DFT results

C1 Ga1 O1 Y1 (R-3m, no. 166), fixed YAlCO cell / r²SCAN / mean distance to the nearest neighbour 2.077 Å / mean distance from the Ga site to its first shell of neighbours 1.908 Å
B1 Co6 Sn2 (P-62m, no. 189), fixed Co6BGe2 cell / GGA-PBEsol / mean distance to the nearest neighbour 2.185 Å / mean distance from the Sn site to its 11 nearest neighbours 2.508 Å
Co1 Hf2 Ni3 Si4 (Cm, no. 8), under +2.25% shear between [001] and [010] / r²SCAN / mean distance to the nearest neighbour 2.352 Å / shortest distance from Ni to its first shell of neighbours 2.225 Å / longest distance from Ni to its first shell of neighbours 2.256 Å
Pb4Se5S (C2/m), on the lattice of Sn4Se5S / GGA-PBEsol / mean distance to the nearest neighbour 2.736 Å / mean distance from the Pb site to its 6 nearest neighbours 2.943 Å
Ti4CN3 (Cmmm), +1.6% uniaxial strain along [010], other dimensions held / r²SCAN / mean distance to the nearest neighbour 2.129 Å / shortest distance from Ti to its first shell of neighbours 2.123 Å / longest distance from Ti to its first shell of neighbours 2.202 Å
beta-quartz silica, uniaxial [0001] strain of +2.4%, laterally clamped / HSE / mean distance to the nearest neighbour 1.618 Å / shortest distance from Si to its first shell of neighbours 1.618 Å / longest distance from Si to its first shell of neighbours 1.618 Å
Al1 Li1 Ni2 (P4/mmm, no. 123), fixed MgNi2Al cell / r²SCAN / mean distance to the nearest neighbour 2.512 Å / mean distance from the Li site to its 14 nearest neighbours 2.769 Å
Hg2 Mg2 Sr1 (I4/mmm, no. 139), under biaxial strain of +2.4% in the (100) plane, other dimensions fixed / r²SCAN / mean distance to the nearest neighbour 3.040 Å / shortest distance from Sr to its first shell of neighbours 3.567 Å / longest distance from Sr to its first shell of neighbours 4.037 Å
Br2 Cl2 H2 Li1 Rb1 (C2, no. 5), uniaxial [010] strain of +2.4%, laterally clamped / HSE / mean distance to the nearest neighbour 1.932 Å / shortest distance from Li to its first shell of neighbours 2.488 Å / longest distance from Li to its first shell of neighbours 2.525 Å
Co1 Ni2 Ru1 Si8 (R-3m, no. 166), uniaxial [1-100] strain of -3%, laterally clamped / GGA-PBEsol / mean distance to the nearest neighbour 2.292 Å / shortest distance from Ni to its first shell of neighbours 2.289 Å / longest distance from Ni to its first shell of neighbours 2.330 Å
Ni1 Ta3 (Pm-3n, no. 223), fixed Ta3Pd cell / r²SCAN / mean distance to the nearest neighbour 2.659 Å / mean distance from the Ni site to its 12 nearest neighbours 2.887 Å
Ga5 In1 P3 Sb3 (P3m1, no. 156), fixed InAl5P3Sb3 cell / r²SCAN / mean distance to the nearest neighbour 2.485 Å / mean distance from the Ga site to its 4 nearest neighbours 2.534 Å